First-principles data

- aqueous reaction Si(OH)2NH(SiH2NH)2 (ring cluster model of silicon nitride) + H3PO4 with Si–N cleavage at Si(OH)2-NH, 3 additional explicit H₂O, etchant at 1 mol L⁻¹, associative reaction path: ωB97M-V/SMD//B3LYP-D4 (remark: this method missed its lab check) electronic energy of the third transition state relative to the separated reactants (Si-N breaks) -61.6 kJ/mol, electronic energy of the product complex relative to the separated reactants -128.7 kJ/mol